DFT results

The reaction Ru(EtCp)2 → C14H17Ru* + H* (by C-H scission, with the H going to the surface's O; Ru(EtCp)2 = bis(ethylcyclopentadienyl)ruthenium) on (110)-oriented W with a (2×1) superstructure of O in threefold hollows (one O per two surface W atoms) (supercell area 1.13 nm², p_gas = 10 Pa) was studied in transition-state theory on rev-vdW-DF2//r²SCAN+rVV10 (remark: this method missed its lab check on sticking probabilities; the product can fall back, so it assumes a further step that takes 1 s; with estimated vibrations), where its log10 of the net rate per site in s⁻¹ at 150 °C, ignoring competing reactions equals -6.7, its log10 of the net rate per site in s⁻¹ at 250 °C, ignoring competing reactions equals -8.1, its log10 of the net rate per site in s⁻¹ at 350 °C, ignoring competing reactions equals -9.1 and its log10 of the net rate per site in s⁻¹ at 450 °C, ignoring competing reactions equals -9.8.
The reaction Hf(NMe2)4 → HfC8H24N4(H)* (in which the surface's O-H bond parts, with what it took from the surface in brackets; Hf(NMe2)4 = tetrakis(dimethylamido)hafnium) at a full inhibitor layer of benzoic acid (bound by PhCOOH + OH* → C7H5O2* + H2O; 5.0 per nm²) on a-HfO₂ with an OH site density of 6.7 sites/nm² (supercell area 1.19 nm², p_gas = 10 Pa) was studied in transition-state theory on rev-vdW-DF2//r²SCAN+rVV10 (remark: not checked against measurements; a surface atom is drawn up, over an unknown barrier; from a constrained structure, not a true saddle; one patch of a glass that a learned potential made; the final products' energy is unknown; with estimated vibrations), where its log10 of the net rate per site in s⁻¹ at 150 °C, ignoring competing reactions equals -44.6, its log10 of the net rate per site in s⁻¹ at 250 °C, ignoring competing reactions equals -37.2 and its log10 of the net rate per site in s⁻¹ at 350 °C, ignoring competing reactions equals -32.0.
The reaction Mo(MeCp)(CO)2(NO) → Mo(MeCp)(CO)(NO)* + CO (Mo(MeCp)(CO)2(NO) = dicarbonyl(methylcyclopentadienyl)(nitrosyl)molybdenum) at a full inhibitor layer of (dimethylamino)trimethylsilane (bound by SiMe3(NMe2) + H* → SiC3H9* + C2H7N; 2.8 per nm²), less one molecule per cell, on amorphous SiO2 with 4.1 OH per nm² (1.45 nm² cell, gas at 10 Pa) was studied in transition-state theory on ωB97M-V//r²SCAN+rVV10 (remark: not checked against measurements; an unconfirmed saddle; one patch of a glass that a learned potential made; the slab has a lower form; with estimated vibrations), where its lg(k/s⁻¹) for the reaction starting from the adsorbed state, 250 °C equals -1.4.
The reaction MoCl5 → MoCl4* + Cl* at a full inhibitor layer of phenylphosphonic acid (bound by PhPO3H2 → PC6H6O3* + ½ H2; 4.5 per nm²), less one molecule per cell, on pristine (100) surface of TiN (simulation cell cross-section 1.78 nm²) was studied in optB88-vdW//r²SCAN+rVV10 (remark: not checked against measurements; a product has no bond to the surface, and might desorb), where its ΔEr for forming the adsorbed products from the non-interacting reactants equals -2.26 eV.